{"compound": "the reaction SiCl2SiCl3* → SiCl3* + SiCl2* on Ni/Si-terminated NiSi(010) (axes b < a < c)", "method": "RPBE//rev-vdW-DF2", "remark": "the saddle has no imaginary mode on a rigid slab", "activation energy (Ea) relative to the adsorbed reactant state [eV]": 0.46}
{"compound": "reaction Ir(hfac)(CO)2* → Ir(CO)2* + hfac* on Ir(111) precovered with 6.2 CH3 per nm²", "system": "1.61 nm² cell, hfac: hexafluoroacetylacetonate", "method": "rev-vdW-DF2", "remark": "this method missed its lab check on clean surfaces' barriers; the barrier may be too high, as the path starts above the reactants' lowest state", "activation energy (Ea) relative to the adsorbed reactant state [eV]": 2.09, "transition-state energy referenced to the vapour-phase reactant [eV]": 0.31}
{"compound": "SiClI3* → SiI3* + Cl* on the Si-terminated Mo5Si3(110) surface", "method": "rev-vdW-DF2", "remark": "this method missed its lab check", "activation energy (Ea) relative to the adsorbed reactant state [eV]": 0.57, "transition-state energy referenced to the vapour-phase reactant [eV]": -1.95}
{"compound": "SiH2I2* → SiH2I* + I* over Si-terminated CoSi2(111) in the presence of 3.6 CO per nm²", "system": "supercell area of 1.12 nm²", "method": "optB88-vdW//rev-vdW-DF2", "remark": "the same calculation in rev-vdW-DF2 missed its lab check on clean surfaces' barriers", "activation energy (Ea) relative to the adsorbed reactant state [eV]": 0.49, "ETS − E(separately adsorbed products) [eV]": 1.00, "ΔEa,app (covered − clean), with gas-phase reference states [eV]": -0.08}
{"compound": "decomposition of chemisorbed or physisorbed SiI3OCH(CH3)2 to surface-bound SiI2OCH(CH3)2 and I on Si/Ti-terminated Ti5Si3(0001)", "method": "optB88-vdW//rev-vdW-DF2", "remark": "the same calculation in rev-vdW-DF2 missed its lab check; the program warned about an electronic state; an adsorbate has partly split; it probably has a faster way to split", "activation energy (Ea) relative to the adsorbed reactant state [eV]": 0.08}
{"compound": "AlFI* → AlF* + I* on the Al-terminated Ni2Al3(10-11) surface", "method": "optB88-vdW//rev-vdW-DF2", "remark": "the same calculation in rev-vdW-DF2 missed its lab check", "activation energy (Ea) relative to the adsorbed reactant state [eV]": 0.29}
{"compound": "the reaction cyclo[C(CH3)(SiH)CHCHCHCH]* → (MeCp)* + SiH* on Si-terminated HfSi(210) (axes b < c < a)", "method": "RPBE//rev-vdW-DF2", "activation energy (Ea) relative to the adsorbed reactant state [eV]": 0.58}
{"compound": "SiI3N(CH3)2(ads) → SiI2N(CH3)2(ads) + I(ads) on tetragonal MoSi2(110) (Mo/Si termination)", "method": "r2SCAN+rVV10//rev-vdW-DF2", "remark": "the same calculation in rev-vdW-DF2 missed its lab check; only an estimate, as no saddle converged; further bonds break past the saddle", "activation energy (Ea) relative to the adsorbed reactant state [eV]": 0.08, "transition-state energy referenced to the vapour-phase reactant [eV]": -2.67}